DFT results

Calculations on cesium chloride (CsCl3) (R-3m) with PET-OMat-S (machine-learned potential) yield a single-crystal elastic constant C11 of 9.81 GPa, a single-crystal elastic constant C12 of 6.80 GPa, a single-crystal elastic constant C13 of 4.79 GPa, a single-crystal elastic constant C33 of 13.09 GPa and a single-crystal elastic constant C44 of 0.22 GPa.
Calculations on NbGeO4 (I-4) (keeping the VGeO4 lattice) with MACE-MPA-0 (machine-learned potential) (remark: doubtful: it relaxed to a cell whose proportions differ from the given one's by over 8%) yield a single-crystal elastic constant C11 of 19.94 GPa, a single-crystal elastic constant C12 of 1.06 GPa, a single-crystal elastic constant C13 of 10.75 GPa, a single-crystal elastic constant C33 of 19.94 GPa and a single-crystal elastic constant C44 of -8.73 GPa.
With MACE-MPA-0 (machine-learned potential), we obtain for intermetallic AuPd2SnBi (P3m1) a single-crystal elastic constant C11 of 50.99 GPa, a single-crystal elastic constant C12 of 58.48 GPa, a single-crystal elastic constant C13 of 48.76 GPa, a single-crystal elastic constant C33 of 61.98 GPa and a single-crystal elastic constant C44 of 15.81 GPa.
With PET-MAD-S 1.6 (machine-learned potential), we obtain for hafnium gold fluoride (HfAuF6) (Fm-3m) a single-crystal elastic constant C11 of -26.37 GPa, a single-crystal elastic constant C12 of 121.0 GPa and a single-crystal elastic constant C44 of -0.29 GPa.
Calculations on CsPbSiO3F (P-6m2) (keeping the CsPbCO3F lattice) with PBEsol yield a single-crystal elastic constant C11 of 132.2 GPa, a single-crystal elastic constant C12 of 65.26 GPa, a single-crystal elastic constant C13 of 43.20 GPa, a single-crystal elastic constant C33 of 112.9 GPa and a single-crystal elastic constant C44 of -1.90 GPa.
Calculations on Ca3In2O5Se (P4/mmm) with SevenNet-0 (machine-learned potential) (remark: doubtful: the cell is unstable against strain in DFT) yield a single-crystal elastic constant C11 of 111.3 GPa, a single-crystal elastic constant C12 of 144.7 GPa, a single-crystal elastic constant C13 of 51.80 GPa, a single-crystal elastic constant C33 of 85.70 GPa and a single-crystal elastic constant C44 of -28.70 GPa.
Calculations on cesium copper iridium iodide (Cs2CuIrI6) (Fm-3m) with MACE-MPA-0 (machine-learned potential) yield a single-crystal elastic constant C11 of 4.92 GPa, a single-crystal elastic constant C12 of 29.15 GPa and a single-crystal elastic constant C44 of 10.19 GPa.
Calculations on intermetallic SrRhHgGa2 (P4/mmm) with SevenNet-0 (machine-learned potential) yield a single-crystal elastic constant C11 of 122.5 GPa, a single-crystal elastic constant C12 of 33.22 GPa, a single-crystal elastic constant C13 of 23.56 GPa, a single-crystal elastic constant C33 of 111.6 GPa and a single-crystal elastic constant C44 of -3.54 GPa.
Calculations on Ge6O (P-31m) with PET-OMat-S (machine-learned potential) yield a single-crystal elastic constant C11 of 67.71 GPa, a single-crystal elastic constant C12 of 61.13 GPa, a single-crystal elastic constant C13 of 60.25 GPa, a single-crystal elastic constant C33 of 78.59 GPa and a single-crystal elastic constant C44 of -9.34 GPa.
With PBEsol, we obtain for intermetallic Hf3VCo4 (P4/mmm) a single-crystal elastic constant C11 of 213.0 GPa, a single-crystal elastic constant C12 of 128.4 GPa, a single-crystal elastic constant C13 of 142.5 GPa, a single-crystal elastic constant C33 of 219.3 GPa, a single-crystal elastic constant C44 of 53.10 GPa and an isotropic Poisson ratio (VRH) of 0.365.
With LDA, we obtain for Ti6RuPd (Pm-3) (remark: doubtful: the cell is unstable against strain in DFT) a single-crystal elastic constant C11 of 208.1 GPa, a single-crystal elastic constant C12 of 155.3 GPa and a single-crystal elastic constant C44 of -142.4 GPa.
Calculations on Mn2FeNi2CoAl2 (P-4m2) with r²SCAN (remark: doubtful: the run may have ended in a false, metastable or unconverged electronic or spin state) yield a single-crystal elastic constant C11 of 164.6 GPa, a single-crystal elastic constant C12 of -68.22 GPa, a single-crystal elastic constant C13 of 12.61 GPa and a single-crystal elastic constant C33 of -69.90 GPa.
Calculations on intermetallic SrMgPt4Sn2 (R-3m) with SevenNet-l3i5 (machine-learned potential) yield a single-crystal elastic constant C11 of 133.2 GPa, a single-crystal elastic constant C12 of 115.3 GPa, a single-crystal elastic constant C13 of 52.64 GPa, a single-crystal elastic constant C33 of 88.11 GPa and a single-crystal elastic constant C44 of 17.45 GPa.
With PET-MAD-S 1.6 (machine-learned potential), we obtain for cesium scandium silver hydride (Cs2ScAgH6) (Fm-3m) a single-crystal elastic constant C11 of 2.11 GPa, a single-crystal elastic constant C12 of 43.87 GPa and a single-crystal elastic constant C44 of 26.89 GPa.
With EAM (force field), we obtain for intermetallic Pd3AgCu2Au2 (R3m) a single-crystal elastic constant C11 of 203.9 GPa, a single-crystal elastic constant C12 of 123.8 GPa, a single-crystal elastic constant C13 of 94.17 GPa, a single-crystal elastic constant C33 of 230.0 GPa and a single-crystal elastic constant C44 of 14.58 GPa.
Calculations on Sb3AlN2As2 (P3m1) with PBEsol (remark: doubtful: the cell is unstable against strain in DFT) yield a single-crystal elastic constant C11 of 88.05 GPa, a single-crystal elastic constant C12 of 34.37 GPa, a single-crystal elastic constant C13 of 6.53 GPa, a single-crystal elastic constant C33 of 21.83 GPa and a single-crystal elastic constant C44 of -10.15 GPa.